Computed values

| Compound | Symmetry | System | Method | Remark | Strain perpendicular to the (001) plane [%] |
|---|---|---|---|---|---|
| Au₄Ti | I4/m | +1% (001) biaxial strain | r²SCAN | - | -1.581 |
| V₂Nb₅ | I4/mmm | -1.2% (001) biaxial strain | r²SCAN | - | 1.244 |
| NpAsS | P4/nmm | +0.5% (001) biaxial strain | GGA-PBEsol | - | -0.188 |
| MnNi₃Y₂Ge₄ | P4̄m2 | -0.8% (001) biaxial strain | r²SCAN | - | 0.772 |
| neptunium | P4/nmm | +1.2% (001) biaxial strain | r²SCAN | - | -1.043 |
| Al₅Rh₄Ti | P4/mmm | -2.25% (001) biaxial strain | r²SCAN | - | 2.960 |
| scheelite-type scandium vanadate | - | -0.5% (001) biaxial strain | HSE | - | 0.494 |
| GaMn₂Ta | P4/mmm | +1.2% (001) biaxial strain | GGA-PBEsol | - | -1.619 |
| tetragonal zircon bismuth vanadate | - | +1.2% (001) biaxial strain | r²SCAN | - | -0.729 |
| Cs2MoBr5I | I4mm | -0.75% biaxial strain in the (001) plane | GGA-PBEsol | - | 0.918 |
| Ba2CoAuN | P4/mmm | -1% biaxial strain in the (001) plane | r²SCAN | - | 0.233 |
| Al₂CuAgS₄ | I4̄2m | +1% (001) biaxial strain | HSE | - | -1.268 |
| Pd₆CoFe | P4/mmm | -1.5% (001) biaxial strain | GGA-PBEsol | - | 1.966 |
| Ag₈Ta | I4/mmm | -1.6% (001) biaxial strain | GGA-PBEsol | - | 2.553 |
| ScMnPt2 | P4/mmm | -1.2% biaxial strain in the (001) plane | GGA-PBEsol | - | 1.153 |
| AlAgGeO₄ | I4̄ | +1.2% (001) biaxial strain | r²SCAN | - | -1.673 |
| Sn₂NbTiAs₂ | P4mm | +3% (001) biaxial strain | r²SCAN | - | -1.446 |
| stannite ZnAg₂SiSe₄ | - | -1% (001) biaxial strain | HSE | - | 1.120 |
| CrLiKO₄ | I4̄ | +2% (001) biaxial strain | HSE | - | -2.526 |
| Ga₂Mn₅Ge | I4̄m2 | -1% (001) biaxial strain | GGA-PBEsol | not the ground state | 1.432 |
| Mn2Ga5 | P4/mbm | -1.5% biaxial strain in the (001) plane | r²SCAN | - | 0.445 |
| Ir₃Si | I4/mcm | +1.5% (001) biaxial strain | r²SCAN | - | -1.317 |
| NpSi₃ | P4/mmm | +2.4% (001) biaxial strain | GGA-PBEsol | - | -1.078 |
| Nb₉Ta | P4/mmm | +1% (001) biaxial strain | r²SCAN | - | -1.218 |